DFT results

An O atom (in AlClHO; bonded to H and Al; accepting an H bond from O) of the adsorbed product of the step O-AlMeCl* + H2O → O-AlCl(OH)* + CH4 (earlier: AlMe2Cl monomer binds at O-H and loses Me as CH4) on hydroxylated hexagonal La2O3(0001), with 10.0 OH per nm² (coverage 0.83 per nm²) was studied in r2SCAN ΔSCF on r2SCAN+rVV10 geometries (remark: not checked against measurements; one of several forms of this termination; the surface is metastable, as it has a lower form; the product may have lower forms), where its initial-state part of the O 1s shift (relative to O bonded to 2 H in gaseous H2O) equals -1.96 eV.